Calculated properties

## Hf0.5Zr0.5O2, tetragonal, S.G. P42/nmc, cation sites 3.12% Ge and 3.12% Ce, zero pressure, one Hf15Zr15GeCeO64 SQS
PBEsol results
remark: the same calculation in r2SCAN+rVV10 missed its lab check
energy relative to the polar orthorhombic Pca2_1 phase: 14.2 meV per formula unit

## antipolar orthorhombic (Pbca) ZrO2 with Al on 12.5% of the cation sites and compensating vacancies on 3.12% of the O sites, with the dopants filling adjacent cation planes in turn, normal to the polar phase's b axis, stress-free, Zr28Al4O62 cell
HSE06 on r2SCAN+rVV10 geometries results
remark: not checked against measurements; the polar phase is strongly distorted
energy relative to the polar orthorhombic Pca2_1 phase: 27.0 meV per formula unit

## monoclinic (P21/c) ZrO2 with La on 3.12% of the cation sites and Cl on 1.56% of the anion sites, stress-free, one quasi-random Zr31LaO63Cl cell
HSE06 on r2SCAN+rVV10 geometries results
remark: not checked against measurements
energy relative to the polar orthorhombic Pca2_1 phase: -56.0 meV per formula unit

## (Y, P):HfO2, antipolar orthorhombic Pbca, Y/(all cations) = 6.25%, P/(all cations) = 6.25%, zero pressure, one Hf28Y2P2O64 SQS
r2SCAN results
remark: not checked against measurements
energy relative to the polar orthorhombic Pca2_1 phase: 15.5 meV per formula unit

## tetragonal (P42/nmc) Hf0.25Zr0.75O2 with Gd on 12.5% of the cation sites and compensating vacancies on 3.12% of the O sites, stress-free, one quasi-random Zr21Hf7Gd4O62 cell
r2SCAN results
remark: the same calculation in r2SCAN+rVV10 missed its lab check; the polar phase is strongly distorted; a more distorted form of the stress-free polar phase is lower
energy relative to the polar orthorhombic Pca2_1 phase: -46.9 meV per formula unit

## antipolar orthorhombic (Pbca) Hf0.5Zr0.5O2 with Sr on 6.25% of the cation sites and W on 6.25% of the cation sites, stress-free, one quasi-random Hf14Zr14Sr2W2O64 cell
r2SCAN results
remark: not checked against measurements
energy relative to the polar orthorhombic Pca2_1 phase: -10.2 meV per formula unit

## aluminum- and tungsten-codoped HfO2, space group Pbcn (No. 60), cation-site fractions 6.25% Al and 3.12% W, zero pressure, one Hf29Al2WO64 SQS
r2SCAN+rVV10 results
remark: not checked against measurements
energy relative to the polar orthorhombic Pca2_1 phase: 25.2 meV per formula unit

## (La, P):HfO2, antipolar orthorhombic Pbca, La/(all cations) = 3.12%, P/(all cations) = 3.12%, zero pressure, one Hf30LaPO64 SQS
PBEsol results
remark: not checked against measurements
energy relative to the polar orthorhombic Pca2_1 phase: 4.4 meV per formula unit

## P21/c ZrO2 with 12.5% of the cations replaced by Ho, charge-balanced by O vacancies at 3.12% site concentration, zero pressure, one Zr28Ho4O62 SQS
PBEsol results
remark: not checked against measurements; a more distorted form of the stress-free polar phase is lower
energy relative to the polar orthorhombic Pca2_1 phase: -42.8 meV per formula unit

## antipolar orthorhombic (Pbca) Hf0.25Zr0.75O2 with Ge on 3.12% of the cation sites, stress-free, one quasi-random Zr24Hf7GeO64 cell
LDA results
remark: not checked against measurements
energy relative to the polar orthorhombic Pca2_1 phase: -3.5 meV per formula unit

## (Mg, Mo):ZrO2, antipolar orthorhombic Pbca, Mg/(all cations) = 3.12%, Mo/(all cations) = 3.12%, zero pressure, one Zr30MgMoO64 SQS
r2SCAN+rVV10 results
remark: not checked against measurements
energy relative to the polar orthorhombic Pca2_1 phase: -13.2 meV per formula unit

## monoclinic P21/c phase of HfO2 with 3.12 cat.% Ca, a compensating O-vacancy site fraction of 1.56% and an uncompensated one of 3.12%, zero pressure, one Hf31CaO61 SQS
HSE06 on r2SCAN+rVV10 geometries results
remark: not checked against measurements; a structure wasn't relaxed in its final electronic state; sensitive to the k-mesh or electronic state
energy relative to the polar orthorhombic Pca2_1 phase: -52.8 meV per formula unit